{"compound": "surface obtained by adding 14.5 Cl atoms per nm² to bare Al(111)", "system": "recoil ejection of Cl from the surface, outermost Cl atom with 1 Cl-Al bond to the surface, recoil along the outward surface normal, 0.83 nm² cell, 0 K", "method": "r2SCAN", "length of its Cl-Al bond to the surface (before the kick) [Å]": 2.08, "Bader charge of the kicked Cl (before the kick) [e]": -0.80, "mean Bader charge of the Al bonded to it (before the kick) [e]": 2.37}
{"compound": "amorphous In-Ga-O with In:Ga = 3:1", "system": "O atom (neighbours Ga at 1.86 Å (which has 3 O), In at 2.13 Å (5 O), In at 2.21 Å (5 O); 1.88 Å from the defect) at an O vacancy with one H 3.6 Å away (charge -1; as H on metal; the missing O was bonded to 3 In and 1 Ga; the metals nearest to the vacant site are Ga at 1.3 Å, In at 1.7 Å, In at 2.6 Å, In at 2.6 Å and In at 3.7 Å)", "method": "r²SCAN ΔSCF", "remark": "not checked against measurements; a learned potential made the glass; metals trap two of the electrons, and in HSE06 such forms are almost never as stable as charge +1; without the cell's charged background, about 0.2 eV higher per unit of positive charge", "core-level O 1s binding-energy shift (relative to its element's mean in the defect-free film) [eV]": -0.59}
{"compound": "monoclinic hafnium oxide", "system": "F–S complex (F(O)–S(O)), q = 0, S = 1/2, 3-fold and 3-fold coordinated O sites with mean Hf–O distances of 2.08 and 2.08 Å, approximate C1 symmetry", "method": "r²SCAN on HSE06 geometries", "remark": "this charge is never the stable one", "net spin on all the F atoms [electrons]": 0.04, "net spin on all the Hf atoms [electrons]": 0.66, "net spin on all the O atoms [electrons]": 0.28, "net spin on all the S atoms [electrons]": 0.02}
{"compound": "hydroxylated wurtzite ZnO(10-10) (OH_t 3.0 nm⁻², OH_br 3.0 nm⁻², H2O 3.0 nm⁻²)", "system": "C atom (in C2H5S; bonded to 2 H, C and S) of reacted EtSH (split into C2H5S (on Zn) and H2O (with OH from the slab, with no bond to the surface)), coverage 0.75 × 10¹⁴ cm⁻²", "method": "r²SCAN on r²SCAN+rVV10 geometries", "remark": "other products may be lower", "Bader charge of C (ground state) [e]": 0.01, "Bader charge of C (with the core hole, counting its charge) [e]": -1.08, "adsorbate's gain of Bader electrons with the core hole (which overstates the charge transfer)": 0.21}
{"compound": "gas-phase ion-pair formation e⁻ + Hf(NMe2)3(NSi2H6) → Hf(NMe2)2(NSi2H6)⁺ (rearranged) + NMe2⁻ + e⁻", "method": "PBE0-D3(BJ)//ωB97X-D3(BJ)", "remark": "not checked against measurements", "thermochemical threshold energy at 0 K [eV]": 8.58}
{"compound": "amorphous In-Ga-Zn oxide (In:Ga:Zn = 1:3:2)", "system": "O atom (bonded to 1 Ga and 2 Zn; 3.75 Å from the defect) at interstitial H (charge +1; as a hydroxyl; nearest metals Ga at 2.4 Å, Zn at 2.6 Å, Ga at 2.7 Å, Ga at 2.9 Å and Zn at 3.0 Å)", "method": "LAK on r²SCAN geometries", "remark": "such values missed their lab check; a learned potential made the glass", "quadrupole coupling C_Q of ¹⁷O [MHz]": 3.93}
{"compound": "adsorbate-free amorphous InGaZnO4", "system": "band of the Ga-C stretch of CH3 bonded to Ga (one mode per cell) at the reacting site after the step AlMe2* → AlMe* + Me* (earlier: AlMe3 monomer dissociates at its bond to Me), in-plane cell area of 1.2 nm²", "method": "rev-vdW-DF2", "remark": "one small patch, and a learned potential made the glass; the product may have lower forms", "mean length of the stretching bonds [Å]": 1.945}
{"compound": "dissociation of adsorbed Si2H6 into SiH3SiH2* and H* on Rh(111) bearing 1.3 hexafluoroacetylacetonate per nm²", "system": "1.57 nm² cell, hfac: hexafluoroacetylacetonate", "method": "rev-vdW-DF2", "remark": "not checked against measurements; it may split as it lands", "reaction energy (each species adsorbed separately) [eV]": -3.04}
{"compound": "amorphous Ga-Zn-O with Ga:Zn = 1:5", "system": "O atom (bonded to 1 Ga and 2 Zn; 2.82 Å from the defect) at an O vacancy holding two H (charge 0; as two H on metals; the missing O was bonded to 1 Ga and 3 Zn; nearest metals Zn at 1.6 Å, Ga at 2.0 Å, Zn at 2.2 Å, Zn at 2.3 Å and Ga at 3.3 Å)", "method": "LAK on r²SCAN geometries", "remark": "such values missed their lab check; a learned potential made the glass", "quadrupole coupling C_Q of ¹⁷O [MHz]": 4.49}
{"compound": "normal Si–O bond close to the interface of nitrided SiO2 on Si(001)", "system": "0.9 Å into the amorphous SiO2 from interface 1, total charge 0, reaction: among the atoms of Si-O + HF, a step that breaks F-H and forms Si-F and O-H", "method": "r²SCAN + harmonic transition-state theory", "remark": "one path at one site in one model; a more direct path may be much lower; only H's modes are counted, with one too many at the saddle; no tunnelling; not checked against measurements", "kinetic isotope effect on the forward rate, hydrogen over deuterium (at 125 °C)": 1.0, "kinetic isotope effect on the forward rate, hydrogen over deuterium (at 400 °C)": 1.0, "kinetic isotope effect on the reverse rate, hydrogen over deuterium (at 125 °C)": 1.1, "kinetic isotope effect on the reverse rate, hydrogen over deuterium (at 400 °C)": 1.0}
{"compound": "GaN capped with Si3N4 on its polar surfaces", "system": "Ga atom (bonded to 1 H at 1.80 Å and 4 N at 1.98 to 2.03 Å; bonded to the added H; 4.0 Å into the GaN from the interface at the N face (000-1) of GaN) at interstitial H (charge -1; 4.7 Å into the GaN from the interface at the N face (000-1) of GaN) in a stack", "method": "PBEsol ΔSCF on HSE06 geometries", "remark": "atoms' shifts narrowly missed their lab check; one small model of the interface", "core-level Ga 2p binding-energy shift (relative to the mean line inside the GaN without the defect) [eV]": -0.59, "initial-state part of the Ga 2p shift (relative to the mean line inside the GaN without the defect) [eV]": -0.56, "final-state (screening) part of the Ga 2p shift (relative to the mean line inside the GaN without the defect) [eV]": -0.03}
{"compound": "α-cristobalite SiO2(101) with 4.9 single silanols per nm²", "system": "reaction O-W(NtBu)2(NMe2)* + H2O + H2O → O-W(NtBu)2(OH)* + HNMe2 + H2O (co-reactant's ligand exchange; following O-H* + W(NtBu)2(NMe2)2 → O-W(NtBu)2(NMe2)* + HNMe2; the grafted W is bonded to one O of the surface), 1.63 nm² cell", "method": "HSE06-D3(BJ)//r²SCAN+rVV10", "calculated gap of the thin slab with its surface states (before the step) [eV]": 5.08, "highest occupied level of the slab (before the step, relative to vacuum) [eV]": -6.15, "lowest unoccupied level of the slab (before the step, relative to vacuum) [eV]": -1.07, "calculated gap of the thin slab with its surface states (at the transition state) [eV]": 4.50, "calculated gap of the thin slab with its surface states (after the step, with any gaseous product gone) [eV]": 5.30, "highest occupied level of the slab (after the step, with any gaseous product gone, relative to vacuum) [eV]": -6.84}
{"compound": "unmodified AlN (10-10) surface", "system": "ordered monolayer of the phosphonic acid C12H27O3P (R-PO(OH)2 → RPO3H* + H*, R = dodecyl, H* on a surface anion), areal density 2.59 nm⁻², 2-molecule supercell", "method": "optB88-vdW on rev-vdW-DF2 geometries", "remark": "not checked against measurements; protons moved, so the layer isn't quite the equation's product", "reaction energy per molecule (from the uncoated surface and the gas, negative if favourable) [eV]": -7.87}
{"compound": "fluorinated (-111)-oriented slab of monoclinic HfO2 with 18.3 × 10¹⁴ fluorine atoms per cm²", "system": "reaction Hf* + 4 F* + 3 HBr(g) → Hf vacancy + HfFBr3(g) + 3 HF(g) at a top Hf atom (originally bonded to 6 F; already out on the surface, 6.3 Å from its lattice site), surface: rebuilt, cell area: 1.31 nm²", "method": "rev-vdW-DF2//r²SCAN+rVV10", "remark": "r2SCAN+rVV10 missed its lab check on which materials etch; the surface has many rebuilt forms, and lower ones may exist; the surface is metastable, as it has a lower form", "overall reaction energy per atom removed [eV]": 2.68}
{"compound": "β-gallium oxide", "system": "substitutional Se on the O site (Se(O)), three-coordinated O site next to two octahedral Ga, defect charge +2, Se relaxed away from the ideal site, carrier scattering omitted, defect concentration 1×10²⁰ cm⁻³", "method": "PBEsol (partly with r²SCAN force constants) + T-matrix and Boltzmann transport", "remark": "the same calculation in r2SCAN missed its lab check on dopants that give free carriers; the defect's scattering is probably a little low", "mean phonon-defect scattering rate (1.5 THz) [ns⁻¹]": 31, "mean phonon-defect scattering rate (2 THz) [ns⁻¹]": 110, "mean phonon-defect scattering rate (3 THz) [ns⁻¹]": 120, "mean phonon-defect scattering rate (4 THz) [ns⁻¹]": 130, "mean phonon-defect scattering rate (6 THz) [ns⁻¹]": 140}
{"compound": "amorphous In-Ga-Zn-O (In:Ga:Zn = 3:2:1)", "system": "Zn atom (bonded to 4 O and 1 H; to 5 O without the defect; 2.24 Å from the defect) at an O vacancy with one H 2.0 Å away (charge -1; as H on metal; the missing O was bonded to 3 In and 1 Ga; the metals nearest to the vacant site are Ga at 1.8 Å, In at 1.8 Å, In at 2.2 Å, In at 2.4 Å and Ga at 3.8 Å)", "method": "r2SCAN", "remark": "not checked against measurements; a learned potential made the glass; it may ionize in a larger cell; metals trap two of the electrons, and in HSE06 such forms are almost never as stable as charge +1; without the cell's charged background, about 0.2 eV higher per unit of positive charge; with the core hole its sign may differ", "initial-state Zn 1s binding-energy shift (relative to its element's mean in the defect-free film) [eV]": -0.01, "initial-state Zn 1s binding-energy shift (relative to the same atom without the defect) [eV]": 0.07}